Calculated properties

[r²SCAN] ilmenite-type MnNiO3 (remark: not the ground state): total magnetic moment per atom = 1.00 μB/atom; vs experiment: saturation moment per atom = 0.152 μB (0 K)
[GGA-PBEsol] lanthanum manganese aluminum oxide (La2MnAlO6) [No. 148]: total magnetic moment per atom = 0.40 μB/atom
[GGA-PBE] hafnium zirconium chromium nitride (HfZrCrN3) [No. 156]: total magnetic moment per atom = 0.34 μB/atom
[GGA-PBEsol] Gd2O3 [P-3m1], on the lattice of La2O3: total magnetic moment per atom = 2.80 μB/atom